formula, symmetry, functional, result
C7H17Br2MnNO4, No. 4, r2SCAN+rVV10, "electrons per atom (filled shells, C 2p) 2.7; band centre from the valence band top (filled shells, C 2p) -6.11 eV; electrons per atom (filled shells, O 2p) 4.6; band centre from the valence band top (filled shells, O 2p) -5.10 eV; electrons per atom (filled shells, Br 4p) 5.7; band centre from the valence band top (filled shells, Br 4p) -1.89 eV"
LaPt2CuZn, No. 119, DFT-r2SCAN, mean Bader basin volume (La) 20.4 Å³; mean Bader basin volume (Pt) 23.5 Å³; mean Bader basin volume (Cu) 13.8 Å³; mean Bader basin volume (Zn) 13.5 Å³
Ca8Ga3, No. 2, DFT-r2SCAN, energy of formation -0.34 eV per atom
CsZnTiOF5, Imma, DFT-HSE06, calculated least direct gap 4.93 eV; calculated band gap with spin-orbit coupling 4.92 eV
gallium(III) iodate, No. 173, DFT-r2SCAN, mean Bader basin volume (Ga) 6.9 Å³; mean Bader basin volume (I) 16.4 Å³; mean Bader basin volume (O) 15.0 Å³
Sc3Ni3In, Cmcm, DFT-r2SCAN, energy of formation -0.45 eV per atom
NaTl4Np3S8, R-3m, r2SCAN+rVV10, volume 26.3 Å³ per atom
PdPt2Ga2, No. 166, DFT-r2SCAN, field gradient Vzz (Pd) -2.60 ×10²¹ V/m²; field gradient's asymmetry (Pd) 0.00; quadrupole coupling size (Pd) 41.6 MHz; highest NQR line (Pd) 12.5 MHz; field gradient Vzz (Ga) 6.97 ×10²¹ V/m²; field gradient's asymmetry (Ga) 0.00